First-principles data

Calculations on Pb substituting for Pt (site 1 of 2) in D024 TiPt3 (P63/mmc) (1 in 24) with DFT-r2SCAN yield a density of states within about 0.4 eV of the Fermi level of 0.606 states/eV per atom.

With TM, we obtain for MgPd7Sb2As2 (C2/m, monoclinic) a density of states within about 0.4 eV of the Fermi level of 0.449 states/eV per atom.